formula & space group & method & result \\
\hline
C$_{15}$H$_{13}$Cl$_{4}$N$_{3}$Zn & Imm2, #44 & r2SCAN + SOC & spin splitting ΔE$_{VB}$ 0.00 meV; conduction-band spin splitting 0.00 meV \\
Sr$_{2}$SnBiAs & P2$_{1}$/m, #11 & r2SCAN + SOC & spin splitting ΔE$_{VB}$ 0.00 meV; valence-band spin-splitting coefficient α 0.00 eV Å; conduction-band spin splitting 0.00 meV; spin-splitting parameter α of the conduction band 0.00 eV Å \\
Rb6HCl2F3 & C2/m & r2SCAN + SOC & spin splitting ΔE$_{VB}$ 0.00 meV; valence-band spin-splitting coefficient α 0.00 eV Å; conduction-band spin splitting 0.00 meV; spin-splitting parameter α of the conduction band 0.00 eV Å \\
Cs$_{2}$AuPS$_{4}$ & Pbcm, #57 & r2SCAN + SOC & spin splitting ΔE$_{VB}$ 0.00 meV; valence-band spin-splitting coefficient α 0.00 eV Å; conduction-band spin splitting 0.00 meV; spin-splitting parameter α of the conduction band 0.00 eV Å \\
arsenic monoselenide (AsSe) & P2$_{1}$2$_{1}$2$_{1}$, #19 & r2SCAN + SOC & spin splitting ΔE$_{VB}$ 0.00 meV; valence-band spin-splitting coefficient α 0.06 eV Å; conduction-band spin splitting 31 meV \\
RbLaSi(CN2)4 & I-4 & r2SCAN + SOC & spin splitting ΔE$_{VB}$ 0.00 meV; conduction-band spin splitting 33 meV \\
CsCdZnCl5 & C2/c & r2SCAN + SOC & spin splitting ΔE$_{VB}$ 0.00 meV; valence-band spin-splitting coefficient α 0.00 eV Å; conduction-band spin splitting 0.00 meV; spin-splitting parameter α of the conduction band 0.00 eV Å \\
SrTeO$_{3}$·H$_{2}$O & P2$_{1}$/c, #14 & r2SCAN + SOC & spin splitting ΔE$_{VB}$ 0.00 meV; valence-band spin-splitting coefficient α 0.00 eV Å; conduction-band spin splitting 0.00 meV; spin-splitting parameter α of the conduction band 0.00 eV Å \\
C12H14Cl2N2O8 & P-1 & r2SCAN + SOC & spin splitting ΔE$_{VB}$ 0.00 meV; valence-band spin-splitting coefficient α 0.00 eV Å; conduction-band spin splitting 0.00 meV; spin-splitting parameter α of the conduction band 0.00 eV Å \\
CoSI & C2/m, #12 & r2SCAN + SOC & spin splitting ΔE$_{VB}$ 0.00 meV; valence-band spin-splitting coefficient α 0.00 eV Å; conduction-band spin splitting 0.00 meV; spin-splitting parameter α of the conduction band 0.00 eV Å \\
C16H13ClO3S & P-1 & r2SCAN + SOC & spin splitting ΔE$_{VB}$ 0.00 meV; valence-band spin-splitting coefficient α 0.00 eV Å; conduction-band spin splitting 0.00 meV; spin-splitting parameter α of the conduction band 0.00 eV Å \\
Rb$_{3}$Ge$_{2}$TaO$_{8}$ & P-3m1, #164 & r2SCAN + SOC & spin splitting ΔE$_{VB}$ 0.00 meV; valence-band spin-splitting coefficient α 0.00 eV Å; conduction-band spin splitting 0.00 meV; spin-splitting parameter α of the conduction band 0.00 eV Å \\